formula	symmetry	system	theory	theoretical bandgap [eV]
YGaO3	R-3	R-3 order with 71% unlike pairs	RPBE	4.25
Hf2Ti3N5 (hafnium titanium nitride)	I4/mmm	ε_[100] = +1.5%, uniaxial	r2SCAN	0.00